DFT results

In4Sb3P in P-43m, -0.75% uniaxial strain along [110] by MACE-MPA-0+D3(BJ) (machine-learned potential) (remark: without LO-TO splitting) → highest zone-center phonon 290 cm-1